Simulation summary

DFT (PBEsol) predicts that Cd7S5Se2 (space group I-4m2) has an effective mass of electrons of 0.09 m_0.
GLLB-SC predicts that Li9P2N (space group R-3m) (+1.5% biaxial strain in the (10-10) plane) (remark: doubtful) has an effective mass of electrons of 0.45 m_0.
PBE+D3(BJ) gives Sn3S5Se (space group P3m1) (ε = +3% along [0001], all other strain components zero) an effective mass of electrons of 0.41 m_0.
PBE+D3 predicts that LiInO2 (lithium indium oxide) (space group R-3m) has an effective mass of electrons of 0.32 m_0.
DFT-LDA predicts that the indium gallium aluminum arsenide InGaAlAs3 (space group Imm2) has an effective mass of electrons of 0.04 m_0.
DFT (PBE) gives PbZn2S2Se (space group P3m1) (in the unit cell of HgZn2S2Se) an effective mass of electrons of 0.78 m_0.
DFT-LDA gives ordered GeS0.25Se0.75 (space group Pm) (-0.5% uniaxial deformation along [001]) an effective mass of electrons of 0.22 m_0.
AM05 gives the silver lithium scandium chloride Ag2LiScCl6 (space group Fm-3m) an effective mass of electrons of 0.35 m_0.
DFT (PBEsol) predicts that bridgmanite (magnesium metasilicate) (-0.75% uniaxial deformation along [100]) has an effective mass of electrons of 0.43 m_0.
DFT (PBE) gives GeZr2O6 (space group C222) an effective mass of electrons of 0.70 m_0.
DFT (PBEsol) predicts that TaNb2VO10 (space group Amm2) has an effective mass of electrons of 1.07 m_0.
DFT-LDA predicts that Cs2In2Br3F3 (space group R3m) (+2.4% (0001) biaxial strain) has an effective mass of electrons of 0.65 m_0.